Calculated properties

At the DFT (r2SCAN) level, the (010) BaMo2F8 surface (space group Immm, no. 71) (8.3-Å-thick slab) (remark: not the ground state) shows a net spin moment of 0.55 Bohr magnetons per atom.

At the DFT (r2SCAN) level, the (010) Ag2Cu7Al3 surface (space group Imm2, no. 44) (5.5-Å-thick slab) shows an avg. NN distance r_NN of 2.584 Å, a vertical distance between the film's topmost and bottommost nuclei of 3.992 Å and a minimum atomic pair distance r_min of 2.518 Å.

According to DFT-PBEsol, the (100) Rb2PdH4 surface (space group P4_2/mnm, no. 136) (5.8-Å-thick slab) has an ionization potential of 4.44 eV.

According to TASK, CaBiBS4 (space group C2/m, no. 12) (remark: doubtful) has a CBM effective mass of 0.48 m_e.

According to hybrid DFT (HSE06), a Fe(Co) center in TiTaRuCo (space group Pmmm, no. 47) (on 1 of 8 sublattice sites) (remark: doubtful: it includes the strain energy of another functional's geometry) has a substitution energy E_sub of 0.99 eV.

According to DFT (r2SCAN), a V(Ga)^{×} center in BaAu2Ga2 (space group I4/mmm, no. 139) (cell size N_atoms = 25) has a near-Fermi-level density of states (DOS, window half-width ≈ 0.4 eV) of 0.513 states/eV per atom.

At the DFT (r2SCAN) level, the (110) surface of Co2Ni (space group I4/mmm) (8.6 Å film) shows a near-Fermi-level density of states (DOS, window half-width ≈ 0.2 eV) of 0.830 states/eV per atom, an electron spin polarization in an energy window around E_F of -69.35 % and a maximum atom-resolved spin moment of 2.029 Bohr magnetons.

At the DFT-PBEsol level, a V(Ti)^{×} center (next to 6 Ge) in Ti3SiGe2 (space group P6_3/mmc, no. 194) (cell size N_atoms = 36) shows a near-Fermi-level density of states (DOS, window half-width ≈ 0.4 eV) of 0.482 states/eV per atom.